Ga6La(021) surface (C2/m, no. 12)
functional: r2SCAN meta-GGA
surface energy: 0.76 J/m2

F32Ge7Hf3TcTi(100) surface (Cm, no. 8)
functional: r2SCAN+rVV10
remark: may be polar
surface energy: 0.21 J/m2